Computed values

- MgSc2Te4 [C2/m], temperature: 300, mass of: Mg, mass: 72.6: Boltzmann equation in PET-MAD, on a structure that the potential relaxed and DFT didn't, with Mg's mass set to 72.6 relative coherence contribution to the lattice thermal conductivity at 300 K (BTE, machine-learned potential, mass of one element modified) 8.83 %, Γ_4ph/Γ_total of heat-carrying modes (300 K, MLIP-based BTE, modified mass for one element) 9.7 %, phonon MFP at 50% κ_L accumulation at 300 K from the MLIP-based BTE with the atomic mass of one element modified 13.8 nm, lattice thermal conductivity along the a axis at 300 K from the Boltzmann transport equation using a machine learning interatomic potential, with the mass of one element altered 0.97 W/mK, MLIP-based phonon thermal conductivity in the b direction at 300 K from Boltzmann transport theory with one element's mass artificially altered 2.03 W/mK, c-axis κ_L at 300 K (MLIP, phonon BTE, one element's mass modified) 1.67 W/mK
- Cd2BeTe3 [Cmc21], temperature: 300, mass of: Cd, mass: 200.6: Boltzmann equation in PET-MAD, on a structure that the potential relaxed and DFT didn't, with Cd's mass set to 200.6 relative coherence contribution to the lattice thermal conductivity at 300 K (BTE, machine-learned potential, mass of one element modified) 1.63 %, Γ_4ph/Γ_total of heat-carrying modes (300 K, MLIP-based BTE, modified mass for one element) 16.4 %, phonon MFP at 50% κ_L accumulation at 300 K from the MLIP-based BTE with the atomic mass of one element modified 146.1 nm, lattice thermal conductivity along the a axis at 300 K from the Boltzmann transport equation using a machine learning interatomic potential, with the mass of one element altered 2.66 W/mK, MLIP-based phonon thermal conductivity in the b direction at 300 K from Boltzmann transport theory with one element's mass artificially altered 3.32 W/mK, c-axis κ_L at 300 K (MLIP, phonon BTE, one element's mass modified) 3.53 W/mK
- In3GaO6 [Ia-3], temperature: 300, mass of: Ga, mass: 50.9: Boltzmann equation in PET-MAD, on a structure that the potential relaxed and DFT didn't, with Ga's mass set to 50.9 relative coherence contribution to the lattice thermal conductivity at 300 K (BTE, machine-learned potential, mass of one element modified) 12.15 %, Γ_4ph/Γ_total of heat-carrying modes (300 K, MLIP-based BTE, modified mass for one element) 2.3 %, phonon MFP at 50% κ_L accumulation at 300 K from the MLIP-based BTE with the atomic mass of one element modified 72.6 nm, lattice thermal conductivity along the a axis at 300 K from the Boltzmann transport equation using a machine learning interatomic potential, with the mass of one element altered 7.69 W/mK, MLIP-based phonon thermal conductivity in the b direction at 300 K from Boltzmann transport theory with one element's mass artificially altered 7.69 W/mK, c-axis κ_L at 300 K (MLIP, phonon BTE, one element's mass modified) 7.69 W/mK
- ZnS (zinc(II) sulfide) [F-43m], temperature: 300, mass of: Zn, mass: 24.3: Boltzmann equation in PET-MAD, on a structure that the potential relaxed and DFT didn't, with Zn's mass set to 24.3 relative coherence contribution to the lattice thermal conductivity at 300 K (BTE, machine-learned potential, mass of one element modified) 1.00 %, Γ_4ph/Γ_total of heat-carrying modes (300 K, MLIP-based BTE, modified mass for one element) 14.0 %, phonon MFP at 50% κ_L accumulation at 300 K from the MLIP-based BTE with the atomic mass of one element modified 109.2 nm, lattice thermal conductivity along the a axis at 300 K from the Boltzmann transport equation using a machine learning interatomic potential, with the mass of one element altered 45.99 W/mK, MLIP-based phonon thermal conductivity in the b direction at 300 K from Boltzmann transport theory with one element's mass artificially altered 45.99 W/mK, c-axis κ_L at 300 K (MLIP, phonon BTE, one element's mass modified) 45.99 W/mK